{"compound": "P1 Sb1 Zn1", "space_group": "P1", "method": "HSEsol", "calculated energy band gap [eV]": 0.17}
{"compound": "Al3 Co2 Ru1", "space_group": "P4/mmm", "method": "PET-OMAD-S (machine-learned potential)", "K0 [GPa]": 187}
{"compound": "phi-AgIn2", "space_group": "I4/mcm", "method": "DFT (PBEsol)", "phonon-limited basal-plane resistivity at 300 K [micro-ohm cm]": 9.690, "phonon contribution to the c-axis resistivity at 300 K [micro-ohm cm]": 11.38, "electron-phonon mass enhancement parameter λ": 0.611, "mean free path le of conduction electrons at 300 K [nm]": 9.989}
{"compound": "Ba2 O6 S1 Sr1", "space_group": "Fm3̄m", "method": "DFT-LDA", "V/N [A^3/atom]": 13.1}